* CaPdAlGe [R3m]: rVV10 density of states within about 0.2 eV of the Fermi level 0.555 states/eV per atom, mean Fermi velocity 4.840 10⁵ m/s
* Al3GaN2As2 [#8]: DFT-r2SCAN lowest optical phonon at the zone centre (negative if imaginary) 70.77 cm⁻¹
* Ti2HfN2 [#71]: DFT-r2SCAN density of states within about 0.2 eV of the Fermi level 0.387 states/eV per atom
* ZnV5 [#65]: PET-MAD-S 1.6 (machine-learned potential) shear modulus (Hill average) 42.48 GPa, Young's modulus (Hill average) 116.2 GPa, Poisson's ratio (Hill average) 0.368, longitudinal speed of sound in a polycrystal 5.535 km/s, transverse speed of sound in a polycrystal 2.528 km/s, elastic Debye temperature 357.8 K
* SrMoAsO6 [P312]: vdW-DF2 density of states within about 0.2 eV of the Fermi level 0.306 states/eV per atom
* TiTaGe2 [#10]: optB88-vdW volume 16.8 Å³ per atom
* IrScLiAs [#216]: DFT-HSE06 (remark: doubtful: it includes the strain energy of another functional's geometry) formation energy -0.92 eV per atom
* Hf3SrBaS8 [#8]: DFT-HSE06 calculated band gap 2.59 eV
* Zn2Au3Mo [#123]: DFT-PBEsol lowest optical phonon at the zone centre (negative if imaginary) 47.75 cm⁻¹
* Ru3LaSr2O9 [#164]: DFT-r2SCAN net magnetic moment 0.34 μB per atom
* CsHF [#12]: DFT-PBEsol (remark: doubtful) hole mass (harmonic mean over directions) 2.022 m_e
* V5Al [Cmmm], at 5 GPa: WC density of states within about 0.2 eV of the Fermi level 0.993 states/eV per atom